Calculated properties

* gamma-Ti3O5 (C2/c), Ti 2p core level, reference: titanium, in space group 194: DFT-r2SCAN binding energy shift ΔE$_B$ 0.80 eV, relaxation contribution to the binding energy shift -0.99 eV
* CuMgVO4 (Cmcm): GW (G0W0 from r2SCAN) calculated band-gap energy 2.4 eV
* monoclinic Cr$_2$Ti$_2$C$_3$ (C2/m): r2SCAN with spin–orbit coupling m$_{orb}$(Cr) for M ∥ [0.32 0.12 1] -0.010 μ_B, m$_{orb}$(Cr) for M ∥ [1 0.91 −0.87] -0.010 μ_B
* tetragonal Mo$_2$YCaO$_8$ (I$\bar{4}$), temperature: 600 K: r2SCAN+U phonon frequency below which 50% of the heat is carried 58 cm-1, phonon frequency below which 90% of the heat is carried 248 cm-1
* cubic FeHf (Pm$\bar{3}$m): DFT-r2SCAN (remark: The state that began with all its spins parallel has lost its moments, and lies 14 meV per spin above this order in r2SCAN, which is far less than parallel spins do in the model. So its spins don't follow the model, and none of these values can be relied on) mean spins by Hirshfeld partitioning (Fe) 0.92 μB
* C12H9AuCl3N3 (P-1), 197Au Mössbauer spectrum: r2SCAN+rVV10 quadrupole splitting (QS) at the Au site -1.86 mm/s, electric field gradient V$_{zz}$ at Au -17.6 ×10²¹ V/m², η$_Q$(Au) 0.05
* CaRuIrB₂ (No. 119), Ir-193 Mossbauer data: DFT-r2SCAN quadrupole splitting (QS) at the Ir site 6.40 mm/s, electric field gradient V$_{zz}$ at Ir 41.5 ×10²¹ V/m², η$_Q$(Ir) 0.00
* tetragonal TaLuO$_4$ (I4$_1$/a), $\mathrm{Ta_{Lu}}$ defect: r2SCAN with HSE06 band edges (remark: further charges may be stable) (2+/1+) CTL below the CBM 1.56 eV
* PtSn$_4$/SiGe(110): r2SCAN with HSE06 band edges (remark: this method failed its lab check) φ$_{Bn}$ 0.78 eV, φ$_{Bp}$ 0.26 eV
* tetragonal AlVPt$_2$ (P4/mmm): r2SCAN with spin–orbit coupling aluminum orbital moment m$_{orb}$ for S ∥ c -0.003 μ_B, m$_L$(Al) with spins along the a direction -0.002 μ_B
* orthorhombic AlLa$_2$Ge (Amm2): DFT-r2SCAN electric field gradient V$_{zz}$ at Al 1.61 ×10²¹ V/m², η$_Q$(Al) 0.65, unsigned quadrupole coupling constant (QCC) of Al 5.71 MHz, highest zero-field quadrupole resonance frequency of the Al nuclei 1.60 MHz, electric field gradient V$_{zz}$ at Ge -3.45 ×10²¹ V/m², η$_Q$(Ge) 0.63
* Ba2Zn3Ga (Cm): DFT-r2SCAN universal anisotropy index A^U 2.0
* orthorhombic Pt$_2$IrV$_3$ (Imma): DFT-r2SCAN electric field gradient V$_{zz}$ at Ir -1.40 ×10²¹ V/m², η$_Q$(Ir) 0.57, unsigned quadrupole coupling constant (QCC) of Ir 27.5 MHz, highest zero-field quadrupole resonance frequency of the Ir nuclei 14.5 MHz
* monoclinic Cr$_2$Y$_2$C$_3$ (C2/m): DFT-r2SCAN Y-4d N(E$_F$) per eV per Y atom 0.36, Cr-3d N(E$_F$) per eV per Cr atom 0.56, C-2p N(E$_F$) per eV per C atom 0.082
* tetragonal SnCa$_4$As (P4/mmm): DFT-r2SCAN net spin moment 0.0 μB per atom
* TmNi2Ge2 (I4/mmm): DFT-r2SCAN width of the hyperbolic region 0.00 eV
* a-Al$_2$O$_3$/4H-SiC heterojunction: DFT-r2SCAN (remark: a learned potential made the glass) insulator density 3.015 g/cm³, ε$_∞$ of the gate dielectric 2.713
* monoclinic PtSc$_2$Si$_2$ (C2/m): DFT-r2SCAN spin wave stiffness parameter D$_{sw}$ 512 meV Å², exchange constant A 1.2 pJ/m
* triclinic Ag$_2$La$_{13}$ (P$\bar{1}$): DFT-r2SCAN electric field gradient V$_{zz}$ at Ag 2.49 ×10²¹ V/m², η$_Q$(Ag) 0.61
* orpiment (As$_2$S$_3$): r2SCAN with spin–orbit coupling intrinsic S(900 K) along the σ$_{max}$ axis 623 μV/K, intrinsic Seebeck coefficient along the second most conductive axis at 900 K -210 μV/K, S (undoped, third-best conducting axis, 900 K) -607 μV/K
* triclinic OsCdAc$_2$O$_8$ (P$\bar{1}$), 189Os Mössbauer spectroscopy: DFT-r2SCAN Os quadrupole interaction eQV_zz -7.18 mm/s, electric field gradient V$_{zz}$ at Os -10.1 ×10²¹ V/m², η$_Q$(Os) 0.77
* orthorhombic ScYO$_3$ (Pnma), $\mathrm{Cl_{O}}$ defect, 4c site (0.44, 0.25, 0.63), most favorable growth conditions for this defect: r2SCAN with HSE06 band edges (remark: further charges may be stable) energy of defect formation with the Fermi level at the gap centre 0.70 eV
* tetragonal Bi$_2$Ba$_5$OTe (P4/mmm), n-type conduction: HSE06 with spin–orbit coupling Seebeck coefficient (1e+18 cm⁻³ doping, 300 K) -322 μV/K, Seebeck coefficient (1e+19 cm⁻³ doping, 300 K) -147 μV/K, Seebeck coefficient (1e+20 cm⁻³ doping, 300 K) -46 μV/K
* ZnIn8Sn2 (C2/m): DFT-r2SCAN ΔE$_{hull}$ 85 meV/atom
* CaAu4Al4 (P42/nmc): DFT-r2SCAN electric field gradient V$_{zz}$ at Au -18.8 ×10²¹ V/m², η$_Q$(Au) 0.09
* Fe2IrPt (I4/mmm): r2SCAN with spin–orbit coupling m$_L$(Fe) with spins along the a direction 0.075 μ_B
* zircon-type VYO$_4$, vanadium-on-Y antisite defect: r2SCAN with HSE06 band edges (2+/1+) CTL above the VBM 1.57 eV, (2+/1+) CTL below the CBM 2.92 eV, (1+/0) CTL above the VBM 2.17 eV, donor ionization energy (1+/0) 2.32 eV, acceptor ionization energy (0/1-) 3.80 eV, (0/1-) CTL below the CBM 0.69 eV
* tetragonal As$_2$O$_5$, $\mathrm{W_{As}}$ defect, on the 4a site, fractional coordinates 0.1, 0.1, 0: r2SCAN with HSE06 band edges (remark: further charges may be stable) zero-phonon line for hole capture in charge state 0 2.85 eV, lattice reorganization energy λ (h⁺ capture, initial q = 0) 0.79 eV, mean phonon energy of the q → q + 1 hole-capture transition with q = 0 92 meV, lower bound on the HR factor for hole capture at charge 0 8.6, classical activation barrier to radiationless hole capture at a centre of charge 0 1.34 eV, PL peak position for radiative hole capture by the 0 charge state 2.06 eV
* tetragonal PtNi$_4$V$_3$ (I4/mmm): DFT-r2SCAN electric field gradient V$_{zz}$ at Pt -10.0 ×10²¹ V/m², η$_Q$(Pt) 0.03
* monoclinic AlIr$_2$Y$_2$ (C2/c): DFT-r2SCAN electric field gradient V$_{zz}$ at Ir -36.6 ×10²¹ V/m², η$_Q$(Ir) 0.73, unsigned quadrupole coupling constant (QCC) of Ir 721 MHz, highest zero-field quadrupole resonance frequency of the Ir nuclei 391 MHz
* orthorhombic Au$_2$IrSr$_6$ (Pnnm): DFT-r2SCAN unsigned quadrupole coupling constant (QCC) of Au 53.2 MHz, highest zero-field quadrupole resonance frequency of the Au nuclei 26.8 MHz
* orthorhombic ScAgSe$_2$ (P2$_1$2$_1$2$_1$): DFT-r2SCAN root mean square displacement (RMSD) of Ag along the crystallographic a axis at 298 K 0.245 Å, root mean square displacement (RMSD) of Ag along the crystallographic b axis at 298 K 0.128 Å, u$_{rms}$ of Ag along c at 298 K 0.155 Å, root mean square displacement (RMSD) of Sc along the crystallographic a axis at 298 K 0.098 Å, root mean square displacement (RMSD) of Sc along the crystallographic b axis at 298 K 0.110 Å, u$_{rms}$ of Sc along c at 298 K 0.104 Å